First-principles data

When gas-phase bond cleavage in BrF2⁻ yielding BrF + F⁻ is calculated with ωB97M-V//ωB97X-D3(BJ) (remark: not checked against measurements), the dissociation energy at 0 K is 2.44 eV.
We ran scalar-relativistic r²SCAN on an isolated pair of neutral Fe and Pb atoms (lowest electronic state found, classical scattering by the repulsive part of the potential, Pb striking Fe at rest, by laboratory energy) (remark: not checked against measurements) and found that its Sn at 471 eV is 757 eV Å², its Sn at 1413 eV is 1430 eV Å², its Sn at 4710 eV is 2620 eV Å² and its Sn at 14131 eV is 4340 eV Å².
We ran r2SCAN meta-GGA on F on O's site in a stack of amorphous Al2O3 between TaN(001) electrodes with 4.8 more O per nm² (8.9 Å from the electrode's outer plane at interface 1, in the amorphous Al2O3, at a site bonded to 3 Al, 8.0×10¹³ per cm²) (remark: one site in one model; includes a wider rearrangement of the stack; a lone defect's would differ; not checked against measurements) and found that its E_f at the electrode's EF (F2 and O2 molecule references) is 0.95 eV.
When an O atom (neighbours Ga at 1.80 Å (which has 4 O), Zn at 1.91 Å (4 O), In at 2.18 Å (5 O)) in amorphous InGaZnO4 (defect-free, quenched sample 1, 1 eV broadening, energy scale calibrated to ZnO's measured peak) is calculated with r²SCAN with a full core hole (remark: not checked against measurements; a learned potential made the glass), the O K-edge σ_abs at peak 1 of 3 is 0.99 Mb, the X-ray absorption cross-section σ at the 2nd of 3 O K-edge peaks is 0.83 Mb and the O K-edge absorption cross section at the 3rd of 3 peaks is 0.40 Mb.
When gaseous Ir(PMe3)⁺ (triplet, cation of: (trimethylphosphine)iridium) is calculated with ωB97X-D3(BJ), the Ir–P interatomic distance is 2.211 Å.
We ran r²SCAN+rVV10 on a single Cu adatom on a single pseudomorphic layer of W on Ru(0001) (remark: not checked against measurements; the added element's arrangement is assumed) and found that its hopping barrier along the easiest diffusion direction is 0.088 eV.
When Ga- and Nb-codoped o-ZrO2 (Pca2₁), Ga at 3.12% and Nb at 3.12% of the cation sublattice (zero external stress, one special quasi-random Zr30GaNbO64 cell, domain-wall-free switching with interchange of the spacer and polar layers) is calculated with HSE06 on r²SCAN+rVV10 geometries (remark: the band's highest image may be no saddle; another path to the same state is lower), the theoretical bandgap (at the transition state) is 5.2 eV.
When an O atom (bonded to 3 Zn; to 4 Zn without the defect; 3.37 Å from the defect) at an O vacancy holding one H (charge -1; as H on metal; the missing O was bonded to 4 Zn; nearest metals Zn at 1.8 Å, Zn at 1.9 Å, Zn at 2.4 Å, Zn at 2.6 Å and Zn at 3.2 Å) in non-crystalline In-Zn oxide of metal composition In:Zn = 1:5 is calculated with LAK on r²SCAN geometries (remark: such values missed their lab check; a learned potential made the glass; it may ionize in a larger cell; metals trap two of the electrons, and in HSE06 such forms are almost never as stable as charge +1; the sign means little, as η is near 1), the ¹⁷O quadrupolar coupling constant C_Q is -2.74 MHz.
When an interstitial O atom beneath the C54-TiSi2(111) surface with Si termination (axes a < b < c, the most weakly bound atom of an adsorbed layer of 10.3 O atoms/nm² (7 per cell), with the others left on the surface, most stable site 2.15 to 4.3 Å deep) is calculated with rev-vdW-DF2 (remark: the clean surface is partly reconstructed), the smallest of the three oxygen vibration frequencies in the rigid-lattice approximation is 269 cm-1, the O local vibrational mode (LVM) frequency, middle of three, host frozen is 403 cm-1 and the highest of the three O normal-mode frequencies in a rigid host is 599 cm-1.
When an O atom (in Cl2HOZr; bonded to H and Zr; donating an H bond to O) of the adsorbed product of the step O-ZrCl3* + H2O → O-ZrCl2(OH)* + HCl (earlier: ZrCl4 binds at O-H and loses Cl as HCl) on α-cristobalite SiO2(101) surface with 4.9 single silanol groups per nm² (0.61 nm⁻² coverage) is calculated with HSE06 ΔSCF on r²SCAN+rVV10 geometries (remark: not checked against measurements; the product may have lower forms), the O 1s chemical shift referenced to the oxygen atom bonded to 2 H in the free H2O molecule is -2.98 eV.
When Ir(C2H4)Cp adsorbed on Si-terminated IrSi(011) (axes b < a < c) is calculated with rev-vdW-DF2, the shortest interfacial Ir–Si bond, adsorbate Ir to surface Si is 2.47 Å, the d_min(Ir_ads-Ir_surf) is 3.02 Å, the longest Ir-C bond length in the adsorbate is 2.40 Å and the maximum C–C bond distance in the adsorbate is 1.44 Å.
When N2O on the clean rutile SnO2(110) surface (undissociated, 0.78 molecules/nm²) is calculated with rev-vdW-DF2//r²SCAN+rVV10 (remark: depends on the slab's thickness), the adsorption energy, negative when adsorption is favourable is -0.48 eV.
We ran DFT-LDA on polar orthorhombic (Pca21) HfO2 with Si on 3.12% of the cation sites (stress-free, one quasi-random Hf31SiO64 cell) (remark: not checked against measurements) and found that its mean optical dielectric constant is 5.12.
We ran scalar-relativistic Hartree-Fock on the isolated neutral Be–Ti diatomic system (ΔE = E_pair − ΣE_atom, lowest electronic state identified) (remark: not checked against measurements) and found that its pair interaction energy at an interatomic distance of 0.3 Å is 881.2 eV, its pair interaction energy at an interatomic distance of 0.35 Å is 607.3 eV, its pair interaction energy at an interatomic distance of 0.4 Å is 434.2 eV, its pair interaction energy at an interatomic distance of 0.45 Å is 321.3 eV, its pair interaction energy at an interatomic distance of 0.5 Å is 245.0 eV and its pair interaction energy at an interatomic distance of 0.6 Å is 150.5 eV.
We ran r²SCAN-D4//PBE0-D3(BJ) on the gas-phase reaction ZrCl(OMe)3 → Zr(OMe)3 + Cl (remark: not checked against measurements) and found that its ΔH_diss(298 K) of the bond is 501.3 kJ/mol.
We ran TASK on L12 LuGa3 (remark: not checked against measurements) and found that its SF, summed over both spins is 33.8 Å⁻², its average Fermi velocity is 11.2 ×10⁵ m/s and its electronic density of states at the Fermi energy, N(EF) is 0.391 states/(eV atom).
We ran r²SCAN+rVV10 on rev-vdW-DF2 geometries on an ordered monolayer of the thiol C8H18S (R-SH → RS* + ½ H2, R = octyl) on clean Cu(111) (Γ = 4.55 molecules nm⁻², 1/cell) (remark: this kind of calculation missed its lab check; without the metal adatoms that real thiolates bind; such changes were mostly too negative) and found that its work function shift relative to the uncoated surface is -1.10 eV.
We ran rev-vdW-DF2 on the CH adsorbate layer on the Si termination of hexagonal MoSi2(10-11) (in-plane cell area 1.07 nm²) (remark: not checked against measurements; at best metastable in rev-vdW-DF2; lies above a mixture of thinner and denser layers in rev-vdW-DF2) and found that its adsorbate formation energy averaged over the layer, 11.2 nm⁻², with chemical potentials set by CH4(g) and H2(g) is 1.42 eV.
When the band of the Si-H stretch of SiH bonded to Ge and two Si (one mode per cell) at the reacting site after the step Cl* + H* → HCl(g) (at two bonded surface atoms (Ge-Cl and Ge-H)) on otherwise H-passivated (110) surface of Si (in-plane cell area of 1.3 nm²) is calculated with r²SCAN+rVV10 (remark: not checked against measurements; this method's intensities are noisy on Si and Ge, and weak ones by twofold or more; the product may have lower forms), the surface-normal component of the infrared intensity per cell is 4.8 km/mol.
We ran r²SCAN+rVV10 on the reaction thiophene → C4H4S* (with its ring open) on clean Mo(110) (A = 1.12 nm² per cell) (remark: this method missed its lab check on barriers; the saddle may be that of another motion) and found that its activation barrier relative to the adsorbed state is 0.05 eV and its saddle-point energy relative to the isolated reactants is -2.82 eV.
We ran PBE0-D3(BJ)//ωB97X-D3(BJ) on the gas-phase ion-pair formation e⁻ + SbF3 → SbF2⁺ + F⁻ + e⁻ (remark: not checked against measurements) and found that its reaction threshold energy from thermochemistry at 0 K is 10.30 eV.
When AlH(CH3)* ⟶ Al(CH3)* + H* at the Al-terminated (110) facet of γ-phase TiAl is calculated with optB88-vdW//rev-vdW-DF2 (remark: the same calculation in rev-vdW-DF2 missed its lab check; no saddle, as the path falls straight to the products), the peak energy of the proposed reaction pathway with respect to the adsorbed reactant is 0.07 eV.
We ran DFT (PBEsol) on a random distribution of aluminum vacancies in Al3Lu [Pm-3m, No. 221] (5.8 defects per 100 lattice sites, i.e. 8% of the Al sublattice) and found that its shortest Lu–Lu distance is 3.75 Å, its minimum interatomic distance r_min for Lu-Al pairs is 2.88 Å and its shortest Al–Al distance is 2.55 Å.
When the gas-phase dissociative ionization e⁻ + SiMe(NH2)2 → Si(NH2)2⁺ + CH3 + 2 e⁻ is calculated with r²SCAN-D4//ωB97X-D3(BJ) (remark: not checked against measurements), the reaction threshold energy from thermochemistry at 0 K is 9.68 eV.
When the N self-interstitial in BN [F-43m, No. 216] (charge 0, spin 1/2, about D2 symmetry, nucleus: B with 4 N at 1.44 to 1.60 Å, 1.44 Å from the atom with the most spin, mean of 4 alike) is calculated with HSE06 hybrid DFT (remark: in a test radical the isotropic part was over 25% off the all-electron value), the principal ¹¹B hyperfine coupling constant of smallest magnitude is 7.17 MHz, the intermediate-magnitude principal value of A(¹¹B) is 7.59 MHz, the largest-magnitude principal value of the ¹¹B hyperfine tensor is 22.1 MHz and the core-polarization correction to the ¹¹B Fermi-contact hyperfine coupling is -1.14 MHz.
When a Ga atom (bonded to 4 O at 1.80 to 1.88 Å) (the higher in coupling of 2 such) in amorphous In-Ga-Zn oxide (In:Ga:Zn = 1:3:2) (defect-free, quenched sample 4) is calculated with HSE06 on r²SCAN geometries (remark: such values missed their lab check; a learned potential made the glass), the nuclear quadrupole coupling constant C_Q of ⁷¹Ga is 17.1 MHz.
When heavily aluminum-doped 3C-SiC (F-43m) with 1.56% carbon-site substitution (7.6×10²⁰ cm⁻³) (periodic neutral impurities, r2SCAN lattice of the undoped host, spin-orbit coupling neglected) is calculated with TASK on r²SCAN geometries (remark: not checked against measurements), the dopant-induced VB edge shift (host-core reference) is -0.116 eV, the spectral weight retained by the valence band edge is 85 %, the Al character of the VBM is 0.5 %, the minority-spin VBM minus majority-spin VBM is 0.013 eV, the CBM shift upon doping, with host-core alignment is 0.007 eV and the Bloch spectral weight of the CB edge is 97 %.
We ran vdW-DF2 on TiCl4 adsorbed on TiN(111), with a full layer of F in the places of the next N (coverage 1.08 per nm², intact) (remark: not checked against measurements; an idealized termination) and found that its adsorption energy, negative when adsorption is favourable is -0.40 eV.
We ran transition-state theory on optB88-vdW//r²SCAN+rVV10 on the reaction O-H* + HfCl4 → O-HfCl3* + HCl at a full inhibitor layer of ethanol (bound by EtOH + OH* → C2H5O* + H2O; 4.7 per nm²), less one molecule per cell, on amorphous Ta2O5 with 4.7 OH/nm² (in-plane cell area 1.27 nm², pressure of the gas 10 Pa) (remark: not checked against measurements; one patch of a glass that a learned potential made; the slab has a lower form; with estimated vibrations) and found that its Arrhenius activation energy Ea with the adsorbed state as initial state, T = 250 °C is 0.26 eV, its common logarithm of the forward reaction rate coefficient (per second, from the adsorbed state) at 250 °C is 10.6, its log10 of the reverse rate constant in s⁻¹ at 250 °C is 8.3 and its log10 of the reaction probability at 250 °C is 0.0.
We ran transition-state theory on rev-vdW-DF2//r²SCAN+rVV10 (no better than guessing on published processes) on the initial uptake of bis(ethylcyclopentadienyl)ruthenium after the inhibitor 1,3-dimethylimidazol-2-ylidene (100 Pa; a layer with a one-molecule gap in each cell wherever it stays) on pristine Ru(0001) against a methylated amorphous SiO2 model of SiOCH bearing 2.8 Si-CH3 and 1.4 OH groups per nm² (at 10 Pa precursor) (remark: this method missed its lab check on sticking probabilities; first steps on ideal surfaces, not a film's selectivity; one patch of a glass that a learned potential made; the slab may have a lower form; this approach missed its lab check on selectivity; uptake on Ru(0001) is rough; uptake on SiOCH may be too high) and found that its log10 of the uptake rate ratio of Ru(0001) to SiOCH at 250 °C is 10.9 and its log10 of the uptake rate ratio of Ru(0001) to SiOCH at 350 °C is 8.5.
We ran r²SCAN+rVV10 on tris(acetylacetonato)ruthenium adsorbed on a full inhibitor layer of acetic acid (bound by AcOH + NH2* → C2H3O2* + NH3; 4.3 per nm²) on a-Si3N4 surface bearing 4.3 NH2 groups and 4.3 NH groups per nm² (A = 1.16 nm² per cell) (remark: not checked against measurements; crowded by its periodic images; one patch of a glass that a learned potential made; the slab has a lower form) and found that its molecular ΔE_ads (negative for binding) is -0.97 eV.
When one CH4 molecule interacting with a free-standing graphene sheet with a naphthalene-shaped ten-atom vacancy whose 8 edge atoms are each bonded to one H atom is calculated with r²SCAN+rVV10, the ΔE_ZPE from the free gas to the transition state for permeation is 0.063 eV.